We ran RPA@PBEsol on Co3InN [Pm-3m] (remark: doubtful: it includes the strain energy of another functional's geometry) and found that its E_form is 0.03 eV/atom.